Crystal  Space group  System  Method  Néel temperature in the mean-field approximation (linear response) [K]
Fe2SeS  P4mm  transition: Néel  r2SCAN linear response, mean field  588
CoF3  C2/c  transition: Néel  PBE+U linear response, mean field  520